HSE12s gives the neutral S vacancy (V_S) (next to 1 Ta and 2 W) in a sheet of S8SnTaW2 (supercell of 36 atoms) an average DOS within approximately ±0.4 eV of the Fermi level of 0.271 states/eV per atom.

r²SCAN+D3(BJ) gives a neutral S-on-Se antisite defect (S_Se) (site 5 of 5) in trigonal SSe5Sn2Ta (space group #156) (supercell of 36 atoms) an average DOS within approximately ±0.4 eV of the Fermi level of 0.238 states/eV per atom.